HSE run on monoclinic tin silicide SnSi₇ (Cm) finished: min. Sn–1NN distance = 2.522 Å, distance from Sn to its farthest first-shell neighbor = 2.576 Å
r²SCAN run on monoclinic Cu₂CdSnSe₃Te (Cm) finished: min. Sn–1NN distance = 2.593 Å, distance from Sn to its farthest first-shell neighbor = 2.767 Å
r²SCAN run on monoclinic Cd₂Sn₂As₂BiSb (C2) finished: min. Sn–1NN distance = 2.668 Å, distance from Sn to its farthest first-shell neighbor = 2.883 Å
r2SCAN+D3(BJ) run on IrSnSe4 (C2/m) finished: min. Sn–1NN distance = 2.698 Å, distance from Sn to its farthest first-shell neighbor = 2.721 Å
r²SCAN run on monoclinic intermetallic Ag₁₀InSn (C2/m) finished: min. Sn–1NN distance = 2.939 Å, distance from Sn to its farthest first-shell neighbor = 3.000 Å
r²SCAN run on monoclinic intermetallic In₈SnPb (C2/m) finished: min. Sn–1NN distance = 3.279 Å, distance from Sn to its farthest first-shell neighbor = 3.849 Å
GGA-PBEsol run on hexagonal intermetallic MgSn₅ (P-62m) (remark: doubtful: the k-mesh, or the interpolation on it, may be too coarse) finished: min. Sn–1NN distance = 3.211 Å
r²SCAN run on monoclinic Sr₂CaSnTe₂Se₂ (P2/m) finished: min. Sn–1NN distance = 3.144 Å, distance from Sn to its farthest first-shell neighbor = 3.160 Å
r²SCAN run on monoclinic calcium tin fluoride Ca₂SnF₈ (C2/m) finished: min. Sn–1NN distance = 1.936 Å, distance from Sn to its farthest first-shell neighbor = 1.989 Å